Computed values

crystal; space group; case; functional; work function [eV]
SiTi3(001) surface; P4_2/n; -; DFT (PBEsol); 4.1
BaSb2Sn(100) surface; I4/mcm; -; r2SCAN+rVV10; 4.5
N3ScZr2(10-13) surface; P-3m1; -; r2SCAN meta-GGA; 2.3
Ge2Rh4Y(110) surface; Pnma; -; r2SCAN meta-GGA; 3.9
211 MAX phase AlCZr2(10-10) surface; -; -; r2SCAN meta-GGA; 3.4
β-Nb2N; P-31m; (11-21) surface; r2SCAN meta-GGA; 4.1
NbW3Mo2; Imma; (132) surface; r2SCAN meta-GGA; 4.6
Fe3Co4Ge; R-3m; (01-18) surface; r2SCAN meta-GGA; 4.8
HfCu; Cmcm; (010) surface; r2SCAN+rVV10; 3.7
C3Nb2Ti(10-1) surface; C2/m; -; r2SCAN meta-GGA; 3.6
Tl2Cu2SnTe4; Ibam; (110) surface; r2SCAN+rVV10; 4.7
Hf2Sb3Te; Pnnm; (210) surface; r2SCAN+rVV10; 4.3
SSc4Se3(201) surface; Cmmm; -; r2SCAN meta-GGA; 2.9
AgCu4Sr(131) surface; Cmmm; -; r2SCAN meta-GGA; 3.4
Zr2BSb; P63/mmc; (10-12) surface; r2SCAN meta-GGA; 3.4
GeTe2Y3(105) surface; Immm; -; r2SCAN+rVV10; 3.2
BaInPd2Sn(112) surface; P4/nmm; -; r2SCAN meta-GGA; 3.4
SrPd2Sb2; P4/nmm; (111) surface; r2SCAN meta-GGA; 4.0
V5GaC2; Immm; (011) surface; r2SCAN meta-GGA; 3.9
GeSiTe3(10-12) surface; P-31m; -; r2SCAN meta-GGA; 4.9
ZrSi2-type Ge2Lu(130) surface; -; -; r2SCAN meta-GGA; 4.1
Al4Mo2Zr(101) surface; I4/mmm; -; r2SCAN meta-GGA; 4.6
MnP-type nickel monogermanide(011) surface; -; no spin; r2SCAN meta-GGA; 4.7
AlNb6Sb(221) surface; Pm-3; -; r2SCAN meta-GGA; 3.8
Fe7Pt6(10-17) surface; R-3m; -; r2SCAN meta-GGA; 4.6
Zr2Fe3Ge; P63/mmc; (21-30) surface; r2SCAN meta-GGA; 3.9
Cu2LaSb2(112) surface; P4/nmm; -; r2SCAN+rVV10; 3.9
Li2Mg2Sr(10-14) surface; R-3m; -; r2SCAN meta-GGA; 2.9
O2RaY2(001) surface; I4/mmm; -; r2SCAN+rVV10; 2.2
N4OTi5(105) surface; Immm; -; r2SCAN meta-GGA; 2.7
Hf2S (dihafnium sulfide); P6_3/mmc; (0001) slab; r2SCAN+rVV10; 5.0
Al3Os(20-21) surface; P6_3/mmc; -; r2SCAN meta-GGA; 4.2